When Co substituting for Al at the Σ9 (221)[1-10] symmetric tilt grain boundary in CsCl-type NiAl (1.35 solute atoms per nm²) is calculated with RPBE (remark: not checked against measurements; a lower structure may exist), the segregation energy at the most favourable site relative to the corresponding bulk NiAl site, negative if bound is -0.28 eV.